Task: estimate the r²SCAN result for a neutral Sn vacancy defect (9-fold site) in LaRhSn3 in I4mm, tetragonal (25-atom supercell).
Answer: D(E) averaged from about 0.4 eV below to about 0.4 eV above EF 0.379 states/eV per atom

Q: What does HSE give for a (101)-oriented TaNb2Mo3 surface in P4/mmm, tetragonal (9.1 Å thick film) (remark: doubtful: it includes the strain energy of another functional's geometry)?
A: The surface energy γ is 3.22 J/m².